Computed values

ordered BeSnAs$_{1.5}$P$_{0.5}$ (space group C2, #5) | r2SCAN+rVV10 | r2SCAN-BTE κ$_{l}$ ∥ a at 300 K: 24.06 W/(m·K) | κ$_{L}$ along b at 300 K (r2SCAN, phonon BTE): 25.45 W/(m·K) | c-axis lattice thermal conductivity at 300 K from the Boltzmann transport equation with r2SCAN: 25.26 W/(m·K) | cutoff MFP giving half of the total lattice thermal conductivity at 300 K by the BTE with the r2SCAN meta-GGA: 376.7 nm | isotopically pure average lattice thermal conductivity at 300 K (r2SCAN, BTE): 26.49 W/(m·K) | r2SCAN BTE 4ph share of heat-carrying phonon scattering at T = 300 K: 6.0 %
CaGa$_{2}$N$_{2}$ (space group R$\bar{3}$m, #166) | r2SCAN | r2SCAN-BTE κ$_{l}$ ∥ a at 300 K: 23.39 W/(m·K) | κ$_{L}$ along b at 300 K (r2SCAN, phonon BTE): 23.39 W/(m·K) | c-axis lattice thermal conductivity at 300 K from the Boltzmann transport equation with r2SCAN: 20.64 W/(m·K) | cutoff MFP giving half of the total lattice thermal conductivity at 300 K by the BTE with the r2SCAN meta-GGA: 50.9 nm | isotopically pure average lattice thermal conductivity at 300 K (r2SCAN, BTE): 23.34 W/(m·K) | r2SCAN BTE 4ph share of heat-carrying phonon scattering at T = 300 K: 3.7 %
Y$_{3}$CuGeSe$_{7}$ (space group P6$_{3}$, #173) | r2SCAN+rVV10 | r2SCAN-BTE κ$_{l}$ ∥ a at 300 K: 1.52 W/(m·K) | κ$_{L}$ along b at 300 K (r2SCAN, phonon BTE): 1.52 W/(m·K) | c-axis lattice thermal conductivity at 300 K from the Boltzmann transport equation with r2SCAN: 1.48 W/(m·K) | cutoff MFP giving half of the total lattice thermal conductivity at 300 K by the BTE with the r2SCAN meta-GGA: 31.5 nm | isotopically pure average lattice thermal conductivity at 300 K (r2SCAN, BTE): 1.53 W/(m·K) | r2SCAN BTE 4ph share of heat-carrying phonon scattering at T = 300 K: 7.9 %
hafnium(IV) sulfide (HfS$_{2}$) (space group Pnma, #62) | r2SCAN | r2SCAN-BTE κ$_{l}$ ∥ a at 300 K: 3.09 W/(m·K) | κ$_{L}$ along b at 300 K (r2SCAN, phonon BTE): 2.70 W/(m·K) | c-axis lattice thermal conductivity at 300 K from the Boltzmann transport equation with r2SCAN: 1.83 W/(m·K) | cutoff MFP giving half of the total lattice thermal conductivity at 300 K by the BTE with the r2SCAN meta-GGA: 8.5 nm | isotopically pure average lattice thermal conductivity at 300 K (r2SCAN, BTE): 2.55 W/(m·K) | r2SCAN BTE 4ph share of heat-carrying phonon scattering at T = 300 K: 16.0 %